According to r2SCAN+rVV10, a free-standing (101) slab of tetragonal (P42/nmc) HfO<sub>2</sub> with 2 cation layers (indexed on a 3.6 × 3.6 × 5.2 Å cell, in-plane lattice relaxed, with areas as cut, bare) (remark: not checked against measurements; the film left that phase as it relaxed, and what it became depends on the search; the k-mesh can miss a band edge) has a mean ionization potential (IP) of the top and bottom surfaces of 7.84 eV, a mean electron affinity of the two faces of 2.63 eV and a theoretical energy gap (counting any surface states) of 5.2 eV.
According to one-shot HSE06 on r2SCAN+rVV10 orbitals and geometries, a free-standing (101) film of 4 cation layers cut from polar orthorhombic (Pca21) ZrO2 (polar axis c, 1×2 cell, with 1 × (O²⁻ added on the positive face and O²⁻ taken off on the negative face) per 74 Å² cell) (remark: this method missed its lab check; it may have no barrier to the lower form; only metastable; the k-mesh can miss a band edge) has an ionization energy from the bulk VBM at the positive polar surface of 7.59 eV and an IE from the bulk valence band edge (P⁻ face) of 7.63 eV.
At the HSE06 on r2SCAN+rVV10 geometries level, an isolated slab with 6 metal-atom layers built from bulk P21/c Hf<sub>0.5</sub>Zr<sub>0.5</sub>O<sub>2</sub> in the (001) orientation (Hf and Zr in alternate planes, with 2 × (O added as a peroxide) on each face per 27 Å² cell) (remark: not checked against measurements; the k-mesh can miss a band edge) shows an IE (higher-E<sub>vac</sub> face) of 8.49 eV, an ionisation energy on the lower-vacuum-level side of 8.46 eV, an electron affinity E<sub>ea</sub> of the termination with the higher vacuum energy of 4.06 eV, an E<sub>EA</sub> on the low-vacuum-level side of the slab of 4.03 eV and a theoretical energy gap (counting any surface states) of 4.4 eV.